[HSE06 + spin-orbit coupling] potassium metaarsenite (KAsO2) (space group Pbcm, #57), mobile holes (h⁺) (remark: The holes are so heavy that they may hop rather than move in bands, which the calculation assumes): absolute Seebeck coefficient S(T = 900 K) at doping level N = 1e+18 cm⁻³ = 862 μV K⁻¹, absolute Seebeck coefficient S(T = 900 K) at doping level N = 1e+19 cm⁻³ = 663 μV K⁻¹, absolute Seebeck coefficient S(T = 900 K) at doping level N = 1e+20 cm⁻³ = 465 μV K⁻¹, absolute Seebeck coefficient S(T = 900 K) at doping level N = 1e+21 cm⁻³ = 266 μV K⁻¹
[HSE06 + spin-orbit coupling] NbLaBa2O6 (space group C2/m, #12), mobile electrons: absolute Seebeck coefficient S(T = 900 K) at doping level N = 1e+18 cm⁻³ = -742 μV K⁻¹, absolute Seebeck coefficient S(T = 900 K) at doping level N = 1e+19 cm⁻³ = -544 μV K⁻¹, absolute Seebeck coefficient S(T = 900 K) at doping level N = 1e+20 cm⁻³ = -348 μV K⁻¹, absolute Seebeck coefficient S(T = 900 K) at doping level N = 1e+21 cm⁻³ = -169 μV K⁻¹
[HSE06 + spin-orbit coupling] TiAg3F7 (space group R3m, #160), mobile electrons: absolute Seebeck coefficient S(T = 900 K) at doping level N = 1e+18 cm⁻³ = -592 μV K⁻¹, absolute Seebeck coefficient S(T = 900 K) at doping level N = 1e+19 cm⁻³ = -394 μV K⁻¹, absolute Seebeck coefficient S(T = 900 K) at doping level N = 1e+20 cm⁻³ = -205 μV K⁻¹, absolute Seebeck coefficient S(T = 900 K) at doping level N = 1e+21 cm⁻³ = -62 μV K⁻¹
[HSE06 + spin-orbit coupling] MgPt3O6 (space group Cmmm), holes: absolute Seebeck coefficient S(T = 900 K) at doping level N = 1e+18 cm⁻³ = 664 μV K⁻¹, absolute Seebeck coefficient S(T = 900 K) at doping level N = 1e+19 cm⁻³ = 529 μV K⁻¹, absolute Seebeck coefficient S(T = 900 K) at doping level N = 1e+20 cm⁻³ = 330 μV K⁻¹, absolute Seebeck coefficient S(T = 900 K) at doping level N = 1e+21 cm⁻³ = 118 μV K⁻¹
[HSE06 + spin-orbit coupling] ordered Mg0.75Hg0.25S (space group P-43m, #215), mobile holes (h⁺): absolute Seebeck coefficient S(T = 900 K) at doping level N = 1e+18 cm⁻³ = 823 μV K⁻¹, absolute Seebeck coefficient S(T = 900 K) at doping level N = 1e+19 cm⁻³ = 625 μV K⁻¹, absolute Seebeck coefficient S(T = 900 K) at doping level N = 1e+20 cm⁻³ = 427 μV K⁻¹, absolute Seebeck coefficient S(T = 900 K) at doping level N = 1e+21 cm⁻³ = 233 μV K⁻¹
[r²SCAN + spin-orbit coupling] ZnSn2F6 (space group P21/c), electrons: absolute Seebeck coefficient S(T = 900 K) at doping level N = 1e+18 cm⁻³ = -732 μV K⁻¹, absolute Seebeck coefficient S(T = 900 K) at doping level N = 1e+19 cm⁻³ = -534 μV K⁻¹, absolute Seebeck coefficient S(T = 900 K) at doping level N = 1e+20 cm⁻³ = -337 μV K⁻¹, absolute Seebeck coefficient S(T = 900 K) at doping level N = 1e+21 cm⁻³ = -149 μV K⁻¹
[r²SCAN + spin-orbit coupling] AuCl (space group I41/amd), holes: absolute Seebeck coefficient S(T = 900 K) at doping level N = 1e+18 cm⁻³ = 616 μV K⁻¹, absolute Seebeck coefficient S(T = 900 K) at doping level N = 1e+19 cm⁻³ = 419 μV K⁻¹, absolute Seebeck coefficient S(T = 900 K) at doping level N = 1e+20 cm⁻³ = 233 μV K⁻¹, absolute Seebeck coefficient S(T = 900 K) at doping level N = 1e+21 cm⁻³ = 100 μV K⁻¹
[r²SCAN + spin-orbit coupling] elpasolite Cs2NaScF6 (space group Fm-3m), holes (remark: The holes are so heavy that they may hop rather than move in bands, which the calculation assumes): absolute Seebeck coefficient S(T = 900 K) at doping level N = 1e+18 cm⁻³ = 944 μV K⁻¹, absolute Seebeck coefficient S(T = 900 K) at doping level N = 1e+19 cm⁻³ = 745 μV K⁻¹, absolute Seebeck coefficient S(T = 900 K) at doping level N = 1e+20 cm⁻³ = 547 μV K⁻¹, absolute Seebeck coefficient S(T = 900 K) at doping level N = 1e+21 cm⁻³ = 349 μV K⁻¹
[r²SCAN + spin-orbit coupling] ordered Ga0.2Al0.8Sb (space group Imm2, #44), mobile electrons: absolute Seebeck coefficient S(T = 900 K) at doping level N = 1e+18 cm⁻³ = -654 μV K⁻¹, absolute Seebeck coefficient S(T = 900 K) at doping level N = 1e+19 cm⁻³ = -466 μV K⁻¹, absolute Seebeck coefficient S(T = 900 K) at doping level N = 1e+20 cm⁻³ = -276 μV K⁻¹, absolute Seebeck coefficient S(T = 900 K) at doping level N = 1e+21 cm⁻³ = -118 μV K⁻¹
[HSE06 + spin-orbit coupling] ordered Ba0.8Sr0.2O (space group I4/m, #87), mobile electrons: absolute Seebeck coefficient S(T = 900 K) at doping level N = 1e+18 cm⁻³ = -657 μV K⁻¹, absolute Seebeck coefficient S(T = 900 K) at doping level N = 1e+19 cm⁻³ = -459 μV K⁻¹, absolute Seebeck coefficient S(T = 900 K) at doping level N = 1e+20 cm⁻³ = -264 μV K⁻¹, absolute Seebeck coefficient S(T = 900 K) at doping level N = 1e+21 cm⁻³ = -94 μV K⁻¹
[r²SCAN + spin-orbit coupling] ordered Zr0.5Ti0.5O2 (space group P1, #1), mobile holes (h⁺): absolute Seebeck coefficient S(T = 900 K) at doping level N = 1e+18 cm⁻³ = 804 μV K⁻¹, absolute Seebeck coefficient S(T = 900 K) at doping level N = 1e+19 cm⁻³ = 606 μV K⁻¹, absolute Seebeck coefficient S(T = 900 K) at doping level N = 1e+20 cm⁻³ = 408 μV K⁻¹, absolute Seebeck coefficient S(T = 900 K) at doping level N = 1e+21 cm⁻³ = 221 μV K⁻¹
[HSE06 + spin-orbit coupling] InSiTe3 (space group C2/m, #12), mobile holes (h⁺): absolute Seebeck coefficient S(T = 900 K) at doping level N = 1e+18 cm⁻³ = 415 μV K⁻¹, absolute Seebeck coefficient S(T = 900 K) at doping level N = 1e+19 cm⁻³ = 457 μV K⁻¹, absolute Seebeck coefficient S(T = 900 K) at doping level N = 1e+20 cm⁻³ = 273 μV K⁻¹, absolute Seebeck coefficient S(T = 900 K) at doping level N = 1e+21 cm⁻³ = 114 μV K⁻¹
[r²SCAN + spin-orbit coupling] orthorhombic BIT (space group Aea2, #41), mobile holes (h⁺) (remark: The holes are so heavy that they may hop rather than move in bands, which the calculation assumes): absolute Seebeck coefficient S(T = 900 K) at doping level N = 1e+18 cm⁻³ = 823 μV K⁻¹, absolute Seebeck coefficient S(T = 900 K) at doping level N = 1e+19 cm⁻³ = 624 μV K⁻¹, absolute Seebeck coefficient S(T = 900 K) at doping level N = 1e+20 cm⁻³ = 426 μV K⁻¹, absolute Seebeck coefficient S(T = 900 K) at doping level N = 1e+21 cm⁻³ = 225 μV K⁻¹
[HSE06 + spin-orbit coupling] CuBiO3 (space group Pnma, #62), mobile electrons: absolute Seebeck coefficient S(T = 900 K) at doping level N = 1e+18 cm⁻³ = -779 μV K⁻¹, absolute Seebeck coefficient S(T = 900 K) at doping level N = 1e+19 cm⁻³ = -584 μV K⁻¹, absolute Seebeck coefficient S(T = 900 K) at doping level N = 1e+20 cm⁻³ = -386 μV K⁻¹, absolute Seebeck coefficient S(T = 900 K) at doping level N = 1e+21 cm⁻³ = -191 μV K⁻¹
[HSE06 + spin-orbit coupling] Tl2PbCr2O8 (space group R-3m), electrons: absolute Seebeck coefficient S(T = 900 K) at doping level N = 1e+18 cm⁻³ = -703 μV K⁻¹, absolute Seebeck coefficient S(T = 900 K) at doping level N = 1e+19 cm⁻³ = -505 μV K⁻¹, absolute Seebeck coefficient S(T = 900 K) at doping level N = 1e+20 cm⁻³ = -308 μV K⁻¹, absolute Seebeck coefficient S(T = 900 K) at doping level N = 1e+21 cm⁻³ = -128 μV K⁻¹
[HSE06 + spin-orbit coupling] La2Ag2O2SeS (space group P4mm), electrons: absolute Seebeck coefficient S(T = 900 K) at doping level N = 1e+18 cm⁻³ = -501 μV K⁻¹, absolute Seebeck coefficient S(T = 900 K) at doping level N = 1e+19 cm⁻³ = -305 μV K⁻¹, absolute Seebeck coefficient S(T = 900 K) at doping level N = 1e+20 cm⁻³ = -132 μV K⁻¹
[r²SCAN + spin-orbit coupling] Mg2InPN4 (space group Pmn21), holes: absolute Seebeck coefficient S(T = 900 K) at doping level N = 1e+18 cm⁻³ = 779 μV K⁻¹, absolute Seebeck coefficient S(T = 900 K) at doping level N = 1e+19 cm⁻³ = 581 μV K⁻¹, absolute Seebeck coefficient S(T = 900 K) at doping level N = 1e+20 cm⁻³ = 383 μV K⁻¹, absolute Seebeck coefficient S(T = 900 K) at doping level N = 1e+21 cm⁻³ = 189 μV K⁻¹
[HSE06 + spin-orbit coupling] LaPS (space group Pnma, #62), mobile holes (h⁺): absolute Seebeck coefficient S(T = 900 K) at doping level N = 1e+18 cm⁻³ = -240 μV K⁻¹, absolute Seebeck coefficient S(T = 900 K) at doping level N = 1e+19 cm⁻³ = 427 μV K⁻¹, absolute Seebeck coefficient S(T = 900 K) at doping level N = 1e+20 cm⁻³ = 347 μV K⁻¹, absolute Seebeck coefficient S(T = 900 K) at doping level N = 1e+21 cm⁻³ = 152 μV K⁻¹
[HSE] TbSb (space group Fm-3m), holes: absolute Seebeck coefficient S(T = 900 K) at doping level N = 1e+18 cm⁻³ = -12 μV K⁻¹, absolute Seebeck coefficient S(T = 900 K) at doping level N = 1e+19 cm⁻³ = -11 μV K⁻¹, absolute Seebeck coefficient S(T = 900 K) at doping level N = 1e+20 cm⁻³ = -10 μV K⁻¹, absolute Seebeck coefficient S(T = 900 K) at doping level N = 1e+21 cm⁻³ = 12 μV K⁻¹
[HSE06 + spin-orbit coupling] VCu3TeS3 (space group R3m, #160), mobile holes (h⁺): absolute Seebeck coefficient S(T = 900 K) at doping level N = 1e+18 cm⁻³ = 618 μV K⁻¹, absolute Seebeck coefficient S(T = 900 K) at doping level N = 1e+19 cm⁻³ = 422 μV K⁻¹, absolute Seebeck coefficient S(T = 900 K) at doping level N = 1e+20 cm⁻³ = 243 μV K⁻¹, absolute Seebeck coefficient S(T = 900 K) at doping level N = 1e+21 cm⁻³ = 120 μV K⁻¹
[HSE06 + spin-orbit coupling] Cs2SiF6 (space group Fm-3m), holes (remark: The holes are so heavy that they may hop rather than move in bands, which the calculation assumes): absolute Seebeck coefficient S(T = 900 K) at doping level N = 1e+18 cm⁻³ = 943 μV K⁻¹, absolute Seebeck coefficient S(T = 900 K) at doping level N = 1e+19 cm⁻³ = 747 μV K⁻¹, absolute Seebeck coefficient S(T = 900 K) at doping level N = 1e+20 cm⁻³ = 549 μV K⁻¹, absolute Seebeck coefficient S(T = 900 K) at doping level N = 1e+21 cm⁻³ = 351 μV K⁻¹
[r²SCAN + spin-orbit coupling] K2Zr(BO3)2 (space group R-3m), electrons: absolute Seebeck coefficient S(T = 900 K) at doping level N = 1e+18 cm⁻³ = -663 μV K⁻¹, absolute Seebeck coefficient S(T = 900 K) at doping level N = 1e+19 cm⁻³ = -465 μV K⁻¹, absolute Seebeck coefficient S(T = 900 K) at doping level N = 1e+20 cm⁻³ = -272 μV K⁻¹, absolute Seebeck coefficient S(T = 900 K) at doping level N = 1e+21 cm⁻³ = -106 μV K⁻¹
[r²SCAN + spin-orbit coupling] CaSc2S4 (space group Pnma), electrons: absolute Seebeck coefficient S(T = 900 K) at doping level N = 1e+18 cm⁻³ = -630 μV K⁻¹, absolute Seebeck coefficient S(T = 900 K) at doping level N = 1e+19 cm⁻³ = -432 μV K⁻¹, absolute Seebeck coefficient S(T = 900 K) at doping level N = 1e+20 cm⁻³ = -243 μV K⁻¹, absolute Seebeck coefficient S(T = 900 K) at doping level N = 1e+21 cm⁻³ = -109 μV K⁻¹
[r²SCAN + spin-orbit coupling] ZnBaAs2O7 (space group P21/c, #14), mobile electrons: absolute Seebeck coefficient S(T = 900 K) at doping level N = 1e+18 cm⁻³ = -535 μV K⁻¹, absolute Seebeck coefficient S(T = 900 K) at doping level N = 1e+19 cm⁻³ = -338 μV K⁻¹, absolute Seebeck coefficient S(T = 900 K) at doping level N = 1e+20 cm⁻³ = -156 μV K⁻¹
[HSE06 + spin-orbit coupling] ordered Ba1.5Ca0.5Ge (space group Ibam, #72), mobile electrons: absolute Seebeck coefficient S(T = 900 K) at doping level N = 1e+18 cm⁻³ = -99 μV K⁻¹, absolute Seebeck coefficient S(T = 900 K) at doping level N = 1e+19 cm⁻³ = -217 μV K⁻¹, absolute Seebeck coefficient S(T = 900 K) at doping level N = 1e+20 cm⁻³ = -156 μV K⁻¹, absolute Seebeck coefficient S(T = 900 K) at doping level N = 1e+21 cm⁻³ = -94 μV K⁻¹
[HSE06 + spin-orbit coupling] VSr2N3 (space group C2/c, #15), mobile holes (h⁺): absolute Seebeck coefficient S(T = 900 K) at doping level N = 1e+18 cm⁻³ = 737 μV K⁻¹, absolute Seebeck coefficient S(T = 900 K) at doping level N = 1e+19 cm⁻³ = 539 μV K⁻¹, absolute Seebeck coefficient S(T = 900 K) at doping level N = 1e+20 cm⁻³ = 342 μV K⁻¹, absolute Seebeck coefficient S(T = 900 K) at doping level N = 1e+21 cm⁻³ = 153 μV K⁻¹
[HSE06 + spin-orbit coupling] beta-gold monoselenide (space group C2/m, #12), mobile holes (h⁺): absolute Seebeck coefficient S(T = 900 K) at doping level N = 1e+18 cm⁻³ = -59 μV K⁻¹, absolute Seebeck coefficient S(T = 900 K) at doping level N = 1e+19 cm⁻³ = -28 μV K⁻¹, absolute Seebeck coefficient S(T = 900 K) at doping level N = 1e+20 cm⁻³ = 165 μV K⁻¹, absolute Seebeck coefficient S(T = 900 K) at doping level N = 1e+21 cm⁻³ = 94 μV K⁻¹
[r²SCAN + spin-orbit coupling] WSrN3 (space group P1, #1), mobile holes (h⁺) (remark: The undoped crystal's own electrons and holes change the coefficient by 10 μV/K or more up to 10¹⁸ per cm³ at 900 K, and the second set's often at heavier doping and lower temperature too. Those values hang on the gap, and on giving electrons and holes the same relaxation time. r2SCAN usually makes a gap too narrow. HSE06 gives these bands a gap of 1.92 eV): absolute Seebeck coefficient S(T = 900 K) at doping level N = 1e+18 cm⁻³ = 595 μV K⁻¹, absolute Seebeck coefficient S(T = 900 K) at doping level N = 1e+19 cm⁻³ = 577 μV K⁻¹, absolute Seebeck coefficient S(T = 900 K) at doping level N = 1e+20 cm⁻³ = 381 μV K⁻¹, absolute Seebeck coefficient S(T = 900 K) at doping level N = 1e+21 cm⁻³ = 182 μV K⁻¹
[HSE06 + spin-orbit coupling] diantimony triselenide (Sb2Se3) (space group Fdd2, #43), mobile holes (h⁺): absolute Seebeck coefficient S(T = 900 K) at doping level N = 1e+18 cm⁻³ = 6 μV K⁻¹, absolute Seebeck coefficient S(T = 900 K) at doping level N = 1e+19 cm⁻³ = 284 μV K⁻¹, absolute Seebeck coefficient S(T = 900 K) at doping level N = 1e+20 cm⁻³ = 260 μV K⁻¹, absolute Seebeck coefficient S(T = 900 K) at doping level N = 1e+21 cm⁻³ = 114 μV K⁻¹
[HSE06 + spin-orbit coupling] BaZn2O3 (space group Immm), holes: absolute Seebeck coefficient S(T = 900 K) at doping level N = 1e+18 cm⁻³ = 742 μV K⁻¹, absolute Seebeck coefficient S(T = 900 K) at doping level N = 1e+19 cm⁻³ = 543 μV K⁻¹, absolute Seebeck coefficient S(T = 900 K) at doping level N = 1e+20 cm⁻³ = 346 μV K⁻¹, absolute Seebeck coefficient S(T = 900 K) at doping level N = 1e+21 cm⁻³ = 159 μV K⁻¹
[HSE06 + spin-orbit coupling] BaAl2P4O14 (space group P-1, #2), mobile holes (h⁺): absolute Seebeck coefficient S(T = 900 K) at doping level N = 1e+18 cm⁻³ = 809 μV K⁻¹, absolute Seebeck coefficient S(T = 900 K) at doping level N = 1e+19 cm⁻³ = 611 μV K⁻¹, absolute Seebeck coefficient S(T = 900 K) at doping level N = 1e+20 cm⁻³ = 412 μV K⁻¹, absolute Seebeck coefficient S(T = 900 K) at doping level N = 1e+21 cm⁻³ = 213 μV K⁻¹
[HSE06 + spin-orbit coupling] BaHfS3 (space group Pnma), holes: absolute Seebeck coefficient S(T = 900 K) at doping level N = 1e+18 cm⁻³ = 787 μV K⁻¹, absolute Seebeck coefficient S(T = 900 K) at doping level N = 1e+19 cm⁻³ = 588 μV K⁻¹, absolute Seebeck coefficient S(T = 900 K) at doping level N = 1e+20 cm⁻³ = 392 μV K⁻¹, absolute Seebeck coefficient S(T = 900 K) at doping level N = 1e+21 cm⁻³ = 208 μV K⁻¹